Task: estimate the r2SCAN result for the (01-18) surface of HfTi3 [R-3m].
Answer: surface formation energy 1.75 J/m2

Task: estimate the r2SCAN+U result for a (11-20) slab of hexagonal FeScO3.
Answer: surface formation energy 1.17 J/m2

Q: What does PBEsol give for a (0001) slab of Nb4Mn6CoSi [P-3m1] (no spin)?
A: The surface formation energy is 2.98 J/m2.

Task: estimate the r2SCAN result for a (111) slab of cubic Ba2BiSbO6.
Answer: surface formation energy 0.78 J/m2

Q: What does r2SCAN+rVV10 give for a (10-3) slab of Y2MgSe4 [C2/m]?
A: The surface formation energy is 0.52 J/m2.

Q: What does r2SCAN give for a (103) slab of MnIrPt [P4mm]?
A: The surface formation energy is 2.36 J/m2.

Q: What does r2SCAN give for a (11-1) slab of GdRuO4 [Pc] (remark: may be polar)?
A: The surface formation energy is 0.92 J/m2.

Task: estimate the r2SCAN result for a (131) slab of Mn3Co [Cmcm].
Answer: surface formation energy 2.20 J/m2

Q: What does r2SCAN give for a (001) slab of Li4MoO5 [P-1] (remark: may be polar)?
A: The surface formation energy is 0.95 J/m2.

Task: estimate the r2SCAN result for a (0001) slab of NaTi3N4 [R-3m].
Answer: surface formation energy 1.16 J/m2

Task: estimate the r2SCAN+rVV10 result for a (1-10) slab of Cs10CrO5(N3)5F [P1] (no spin) (remark: perhaps lowered by a distortion).
Answer: surface formation energy 0.34 J/m2

Q: What does r2SCAN give for a (11-24) slab of La2Be2GeSi [P-6m2]?
A: The surface formation energy is 1.30 J/m2.

Q: What does r2SCAN give for a (111) slab of PdGeF6 [Fm-3m] (remark: perhaps lowered by a distortion)?
A: The surface formation energy is 0.46 J/m2.

Task: estimate the r2SCAN result for a (001) slab of Sr2FeRuO6 [P1].
Answer: surface formation energy 1.27 J/m2

Task: estimate the r2SCAN result for the (114) surface of InGe2As [I-42d].
Answer: surface formation energy 0.65 J/m2

Task: estimate the r2SCAN result for a (20-21) slab of HoPtAu [P-62m].
Answer: surface formation energy 1.25 J/m2

Task: estimate the r2SCAN result for the (112) surface of CaMnFeNbN4 [P-421m].
Answer: surface formation energy 1.61 J/m2

Q: What does r2SCAN give for a (010) slab of TaNb5WBi [Pmm2]?
A: The surface formation energy is 2.00 J/m2.

Q: What does r2SCAN give for the (110) surface of Fe2VGa [Fm-3m]?
A: The surface formation energy is 2.19 J/m2.

Q: What does r2SCAN give for the (11-1) surface of TiO2 [C2]?
A: The surface formation energy is 0.77 J/m2.
In experiments on TiO2 (rutile, P42/mnm), the mean surface energy is 2.2 J/m² (anhydrous surface).

Task: estimate the r2SCAN result for a (210) slab of Nb6WBi [Pm-3].
Answer: surface formation energy 2.22 J/m2

Task: estimate the r2SCAN result for a (110) slab of Cs2NiAs2 [Cmcm] (no spin).
Answer: surface formation energy 0.21 J/m2

Q: What does r2SCAN give for a (010) slab of arsenopyrite-type FeAsTe?
A: The surface formation energy is 0.80 J/m2.

Q: What does r2SCAN give for the (10-12) surface of Ni2Mo3O8 [P63mc] (remark: may be polar)?
A: The surface formation energy is 1.36 J/m2.

Task: estimate the r2SCAN+rVV10 result for the (102) surface of Ga4SnSb2Se [I-42m].
Answer: surface formation energy 0.67 J/m2

Task: estimate the r2SCAN result for the (111) surface of Nd2TiVO6 [P21/c].
Answer: surface formation energy 1.40 J/m2

Task: estimate the r2SCAN result for a (10-10) slab of Cs3AgO [P63/mmc].
Answer: surface formation energy 0.10 J/m2

Task: estimate the r2SCAN+rVV10 result for the (0001) surface of Ag2BiIO6 [R3].
Answer: surface formation energy 0.43 J/m2

Q: What does r2SCAN give for a (001) slab of W3Si4 [I4/mmm]?
A: The surface formation energy is 2.61 J/m2.

Q: What does r2SCAN give for a (331) slab of full-Heusler Co2VSi?
A: The surface formation energy is 2.63 J/m2.

Q: What does r2SCAN give for the (110) surface of Ba(BF4)2 [Fddd] (remark: perhaps lowered by a distortion)?
A: The surface formation energy is 0.23 J/m2.

Task: estimate the r2SCAN+rVV10 result for a (0001) slab of TlH3Br4 [R-3c].
Answer: surface formation energy 0.16 J/m2